DFT results

Rh₄ZrY₃ [P4/mmm], neutral yttrium vacancy (14-fold site), 32-atom cell, from the pure elements | PBEsol | formation enthalpy: 3.23 eV
SnCdRb₂Cl₆(10-10) [R-3], 4.4 Å film | r²SCAN | average nearest-neighbor distance ⟨d_NN⟩: 2.645 Å | vertical distance between the film's topmost and bottommost nuclei: 3.484 Å | shortest interatomic distance d_min: 2.490 Å
ZnFeHf₄ [P4/mmm] | GAM (remark: doubtful: a missing or small moment may come from starting with too little spin, or none) | density of states N(E) averaged over approximately E_F ± 0.4 eV: 0.887 states/eV per atom
Fe₁₃Si₃ [Pm-3m], iron-site osmium (site 3 of 4), 1 in 26 | LDA | density of states N(E) averaged over approximately E_F ± 0.4 eV: 1.076 states/eV per atom | near-E_F spin polarization: 24.26 % | total spin magnetic moment of the cell: 39.55 Bohr magnetons | largest atomic spin magnetic moment: 2.351 Bohr magnetons